Simulation summary

At the B2GP-PLYP-D3(BJ)//ωB97X-D3(BJ) level, the removal of one iodine atom from an isolated SnFI molecule to leave SnF (remark: not checked against measurements) shows a bond dissociation energy at 0 K of 2.85 eV. According to r²SCAN-D4//ωB97X-D3(BJ), the gas-phase dissociation MoOCl(OiPr) → MoO(OiPr) + Cl (remark: not checked against measurements) has a bond dissociation energy at 0 K of 4.39 eV. According to r²SCAN+rVV10, a gain peak (mostly the O-H stretch of weakly hydrogen-bonded OH bonded to Si; the lower in wavenumber of 2 such) in the infrared difference spectrum (after less before, reacting groups only, field normal to the surface, 20 cm-1 line width) of the step O-H* + HfBr4 → O-HfBr3* + HBr on α-cristobalite SiO2(101) surface with 4.9 single silanol groups per nm² (1.6 nm² cell) (remark: not checked against measurements; the product may have lower forms) has an infrared intensity gained (per cell, as that of one line of the same height) of 110 km/mol. At the ωB97M-V/SMD//B3LYP-D4 with no outer waters level, [In(C4H4O5)(H2O)3]+ in water (octahedral, singlet, ligand bound by 1 alcohol OH and 2 carboxyl O, protonated at coordinated alcohol O; ligand, in any protonation state: L-malate) shows a HOMO energy of -10.316 eV, a LUMO energy (may be a diffuse state) of 0.056 eV, a continuum solvation energy of -559.7 kJ/mol and a dipole moment (about the center of mass) of 26.18 D. At the r²SCAN+rVV10 level, TaCl5 adsorbed on the clean Cu2O(111) surface (coverage 0.81 per nm², intact) (remark: distant slab atoms move, so it may depend on the cell's size; the surface is metastable, as it has a lower form) shows a deformation energy of the surface of 1.44 eV, a deformation energy of the adsorbate of 2.10 eV, an interaction energy of the deformed adsorbate and surface of -7.04 eV, a nonlocal dispersion term of the adsorption energy of -0.67 eV, a zero-point energy change on adsorption of 0.02 eV and a highest harmonic wavenumber of the adsorbate of 383 cm-1. At the r²SCAN+rVV10 level, w-AlN:Gd with Gd at 33.3% of cation sites ((0001) film at -1% biaxial strain, one quasi-random Al32Gd16N48 cell, single domain) (remark: not checked against measurements) shows a piezoelectric constant e33 of 1.58 C/m², a piezoelectric constant e31 of -0.83 C/m², a piezoelectric constant e15 of -0.56 C/m² and a piezoelectric constant e31,f of a clamped film of -1.61 C/m². At the r²SCAN+rVV10 level, an adatom of Au on free-standing monolayer 2H-MoSe2 (remark: not checked against measurements) shows a formation energy when neutral (from fcc Au) of 2.78 eV. At the r²SCAN+rVV10 level, the reaction O-H* + Hf(NMe2)4 → O-Hf(NMe2)3* + HNMe2 (Hf(NMe2)4 = tetrakis(dimethylamido)hafnium) at a full inhibitor layer of 2,2,6,6-tetramethyl-3,5-heptanedione (enol) (bound by Hthd + OH* → C11H19O2* + H2O; 1.7 per nm²) on amorphous HfO2 surface with an OH density of 6.7 nm⁻² (1.19 nm² cell) (remark: not checked against measurements; a surface atom is drawn up, over an unknown barrier; one patch of a glass that a learned potential made) shows a reaction energy (from the separated reactants to the adsorbed products) of 0.43 eV and a reaction energy (from the separated reactants to the separated products) of 0.31 eV. According to PBEsol on r²SCAN geometries, the point defect Na_Mo in molybdenum (Mo) (space group Im-3m, no. 229) (remark: not checked against measurements) has a solution energy (against bulk Na) of 3.24 eV. At the r²SCAN on r²SCAN+rVV10 geometries level, reacted H2S (split into SH (on Al) and H (on O)) on bare a-Al2O3 surface (coverage 0.90 per nm²) (remark: one small patch, and a learned potential made the glass; other products may be lower) shows a shift of the vacuum level by the adsorbate (relative to the adsorbate-free surface) of 0.09 eV. According to rev-vdW-DF2//r²SCAN+rVV10, the reaction HfCl4 → HfCl3* + Cl* at a full inhibitor layer of 1,2,4-triazole (bound by triazole → C2H3N3*; 3.8 per nm²), less one molecule per cell, on bare Ru(0001) (1.57 nm² cell) (remark: not checked against measurements; an unconfirmed saddle; the inhibitors move aside, over an unknown barrier) has a transition-state energy (relative to the separated reactants) of -2.61 eV and a shift of the transition-state energy by the inhibitor (inhibited less uninhibited surface, each at its best site) of -0.28 eV. According to r²SCAN ΔSCF on r²SCAN+rVV10 geometries, a surface Ti atom (bonded to 8 Si, and to N of the adsorbate; 0.1 Å above the adsorbate-free surface's top heavy atom; one of 2 alike) beside reacted SiH2(NHtBu)2 (split into C8H21N2Si (on Si and Ti) and H (on Si)) on TiSi2(001) (Strukturbericht C54, clean surface) (coverage 0.64 per nm²) (remark: its lab check passed, but had no case like this; the thin slab distorts; the surface is metastable, as it has a lower form; its calibration, in a metal, may not carry over; other products may be lower) has a core-level Ti 2p3/2 binding energy (from the Fermi level, calibrated to one measured line) of 454.08 eV. According to optB88-vdW//r²SCAN+rVV10, the reaction Ru(tmm)(CO)3 → Ru(tmm)(CO)2* + CO (Ru(tmm)(CO)3 = tricarbonyl(trimethylenemethane)ruthenium) at a full inhibitor layer of acetylacetone (enol) (bound by Hacac + OH* → C5H7O2* + H2O; 2.8 per nm²), less one molecule per cell, on wurtzite-structure (B4) CoO(0001) with 5.7 bridging OH per nm², standing in for the native oxide of cobalt (1.40 nm² cell) (remark: not checked against measurements; this method nearly closes the oxide's gap) has a reaction energy (from the separated reactants to the adsorbed products) of 0.21 eV and a reaction energy (from the separated reactants to the separated products) of 0.58 eV. At the ωB97M-V//ωB97X-D3(BJ) level, dissociative electron capture by gaseous OsO2Cl to give OsOCl + O⁻ (remark: not checked against measurements; includes a large, rough spin-orbit shift) shows a thermochemical threshold energy at 0 K of 4.27 eV. According to r²SCAN molecular dynamics, one impact of a neutral 25 eV He atom on monolayer of MoS2 (incident along the normal, on a line that passes 1.44 Å from S at the top and 1.89 Å from S at the top, slab at 0 K, depths below the host's highest atom, negative above it) (remark: one trajectory, not a mean) has a distance from the projectile to its nearest atom (at 0.4 fs) of 2.94 Å, a distance from the projectile to its nearest atom (at 2.3 fs) of 2.40 Å, a distance from the projectile to its nearest atom (at 4.1 fs) of 1.92 Å, a distance from the projectile to its nearest atom (at 6.1 fs) of 1.59 Å, a distance from the projectile to its nearest atom (at 7.3 fs) of 1.52 Å and a distance from the projectile to its nearest atom (at 8.2 fs) of 1.54 Å. According to harmonic transition-state theory on RPBE//rev-vdW-DF2, the reaction Al(CH3)3* → Al(CH3)2* + CH3* on Al/Ni-terminated NiAl(110) precovered with 1.2 acac per nm² (1.64 nm² cell, acac: acetylacetonate) (remark: may be too fast, as any rise to the separated fragments isn't counted) has a log10 of the reaction probability per collision from the gas (300 °C, if the layer doesn't block it) of -7.9. At the r²SCAN ΔSCF level, an Al atom (bonded to 4 O at 1.75 to 1.81 Å; 5.4 Å into the amorphous Al2O3 from the electrode's outer plane) in a stack of amorphous Al2O3 between Pt(111) electrodes (remark: atoms' shifts narrowly missed their lab check; one small model of the interface; the oxide's binding energies are probably too high) shows a core-level Al 2p binding energy (from the Fermi level, calibrated to one measured line) of 74.42 eV. At the r²SCAN-D4/SMD//B3LYP-D4 level, the aqueous cleavage of the Al-N bond of Al(OH)2(H2O)-NHAl(OH)2(H2O) (a cluster model of AlN) by NH2OH (by its O) (3 further explicit waters, etchant at 1 mol/L, a path on which the metal first binds the new group) (remark: this method missed its lab check; the metal has fewer neighbors than in many solids, so may react far more easily than its film; the metal may hold too few waters; ωB97M-V's barriers on metals are below measured ones; forms with a further bridge, which can be much lower, were left out) shows a Gibbs energy barrier at 25 °C (largest rise from the reactants or any minimum reached first) of 56.6 kJ/mol and a log10 of the Eyring rate per bond in s⁻¹ (25 °C, 1 mol/L of etchant) of 2.9. According to ωB97X-D3(BJ), gaseous Ta(NH2)2 (name: diamidotantalum) has a zero-point energy of 1.329 eV, a lowest harmonic wavenumber of 147 cm-1 and a highest harmonic wavenumber of 3671 cm-1. According to r²SCAN+rVV10 + SOC, an extra H atom on the surface of free-standing puckered monolayer SnSe (remark: one charge is never the lowest in HSE06 (negative U); such values missed their lab check) has a transition level above valence band (+1/0) of 0.70 eV, a transition level below conduction band (+1/0) of 0.60 eV, a transition level relative to the vacuum level (+1/0) of -3.94 eV, a transition level above valence band (0/-1) of 0.59 eV, a transition level below conduction band (0/-1) of 0.71 eV and a transition level relative to the vacuum level (0/-1) of -4.06 eV. At the RPBE level, 3-atom Cu cluster on the Rh(111) surface (unreacted with the surface) (remark: the same calculation in r2SCAN+rVV10 missed its lab check) shows an energy of the heaped or upright form less the flat-lying form of 1.08 eV. According to RPBE//rev-vdW-DF2, an adlayer of Me-amd on Si-terminated MnP-type RhSi(011) (axes b < a < c) (1.58 nm² cell, Me-amd: N,N'-dimethylacetamidinate) (remark: not checked against measurements) has a mean formation energy per adsorbate (4.4 per nm², against CH4(g), NH3(g) and H2(g)) of 6.06 eV. At the PBEsol on r²SCAN geometries level, V substituting for W at the (110) stacking fault in tungsten silicide (WSi2) (space group I4/mmm, no. 139) (with a shift of 1/4[1-11]) (remark: not checked against measurements) shows a segregation energy (on the site nearest the fault plane, negative if bound) of -0.198 eV. According to transition-state theory on rev-vdW-DF2//r²SCAN+rVV10, the reaction C6H11O* + H2 → C6H12O + H* at a full inhibitor layer of 3-hexyne (bound by hexyne + H* → C6H11*; 3.0 per nm²) on hydroxylated monoclinic ZrO2 (-111) surface with a bridging OH density of 4.5 nm⁻² (1.33 nm² cell, gas at 10 Pa) (remark: r2SCAN+rVV10 missed its lab check on layers' densities and losses; a higher saddle may lie on the way) has a log10 of the net rate per site in s⁻¹, ignoring competing reactions (150 °C) of -14.7, a log10 of the net rate per site in s⁻¹, ignoring competing reactions (250 °C) of -10.6, a log10 of the net rate per site in s⁻¹, ignoring competing reactions (350 °C) of -8.4 and a log10 of the net rate per site in s⁻¹, ignoring competing reactions (450 °C) of -7.0. At the r²SCAN-D4//ωB97X-D3(BJ) level, the gas-phase dissociative ionization e⁻ + IrCp(C4H6) → IrCp⁺ + 1,3-C4H6 + 2 e⁻ (ligand: butadiene) (remark: not checked against measurements) shows a thermochemical threshold energy at 0 K of 11.30 eV. At the HSE level, wurtzite AlN with Sc on 33.3% of the cation sites (stress-free, one quasi-random Al32Sc16N48 cell) shows a static permittivity perpendicular to c (at fixed strain) of 9.22 and a static permittivity along c (at fixed strain) of 12.78. According to PBEsol on HSE06 geometries, the point defect Y_i in diamond cubic elemental silicon (space group Fd-3m, no. 227) (charge 0, spin 3/2, about Td symmetry, nucleus: Si with 4 Si at 2.33 to 2.50 Å and 1 Y at 2.84 Å, 2.84 Å from the atom with the most spin, mean of 6 alike) (remark: the ground state is unsure; probably depends on the cell's size; the isotropic part lacks core polarization) has an isotropic ²⁹Si hyperfine coupling a of 0.21 MHz and an axial ²⁹Si hyperfine coupling b (A∥ = a + 2b) of -2.19 MHz. At the optB86b-vdW level, a 3-layer stack of InSe in AbbA BaaB AbbA stacking (sites lettered from the bottom, anions in capitals) (remark: not checked against measurements) shows a lattice constant (fixed at the lone layer's) of 4.022 Å, an interlayer binding energy (per interface) of 18.51 meV/Å², an electrostatic potential step (vacuum above minus below) of 0.0 mV and an out-of-plane 2D polarization (positive upward) of 0.000 pC/m. At the LC-ωPBE-D3(BJ)/SMD//B3LYP-D4 level, In-As bond breaking by HF(aq) in InAs modeled as an InCl2(H2O)-AsH2 cluster (3 further explicit waters, etchant at 1 mol/L, a path on which the metal first binds the new group) (remark: this method missed its lab check; the change with temperature is unreliable; the metal has fewer neighbors than in many solids, so may react far more easily than its film; the metal may hold too few waters; ωB97M-V's barriers on metals are below measured ones) shows a log10 of the Eyring rate per bond in s⁻¹ (80 °C, 1 mol/L of etchant) of 3.9. According to HSE06 on r²SCAN geometries, an O atom (bonded to 1 In, 1 Ga and 1 Zn; 3.48 Å from the defect) at interstitial H (charge -1; as a hydroxyl; nearest metals Ga at 2.5 Å, Ga at 2.7 Å, In at 2.7 Å, Ga at 3.3 Å and Zn at 3.3 Å) in low-density a-InGaZnO4 (ρ = 5.24 g/cm³) (remark: such values missed their lab check; a learned potential made the glass; metals trap two of the electrons, and in HSE06 such forms are almost never as stable as charge +1; includes a lasting rearrangement of the glass) has a quadrupole coupling C_Q of ¹⁷O of 5.56 MHz. According to PBEsol on r²SCAN+rVV10 geometries, a shorted capacitor of polar (Pca21) Hf0.5Zr0.5O2 (001) between Ni(110) electrodes (8 cation planes thick, ordered alloy, fcc Ni strained to fit the film, abrupt single-domain model, polarization counted from cubic fluorite) (remark: not checked against measurements) has an out-of-plane electric field in the film (negative if it opposes the polarization) of 3.0 MV/cm. At the r²SCAN level, the point defect Au_C in zinc blende carborundum shows a Bader charge of the Au atom (defect charge +3) of -1.12 e, a Bader charge of the Au atom (defect charge +2) of -1.37 e and a Bader charge of the Au atom (defect charge +1) of -1.42 e.